DFT results

With HSE06, we obtain for Ca2Sc6O (space group Fm-3m) a ΔEf of -0.36 eV atom⁻¹.
Calculations on Cd5OSe4 (space group I-4m2) with PBEsol yield a ΔEf of -0.61 eV atom⁻¹.
Calculations on BeAl2Te3Se (space group P1) with r2SCAN+rVV10 yield a ΔEf of -0.62 eV atom⁻¹.
Calculations on Ge11C (space group P3m1) with r2SCAN+SOC yield a ΔEf of 0.25 eV atom⁻¹.